Compound & Case & Functional & Isotropic ¹³C hyperfine coupling constant [MHz] & Dipolar ¹³C hyperfine coupling constant T (A∥ = a$_{iso}$ + 2T) [MHz] & ∫(ρ↑ − ρ↓) dV over the atom's Voronoi cell [electrons] & s-projected spin magnetization within the atom's PAW sphere [electrons] & N$_p$↑ − N$_p$↓ in the atom's PAW sphere [electrons] \\
\hline
4H-SiC & pair made of magnesium incorporated on the silicon sublattice and interstitial oxygen, 4H polytype, charge +1, spin 1/2, on the quasi-cubic site of Si, about C1 symmetry, nucleus: C with 4 Si at 1.87 to 1.90 Å, 2.85 Å from the atom with the most spin & HSE06 hybrid DFT & 14.2 & 7.44 & 0.066 & 0.003 & 0.040 \\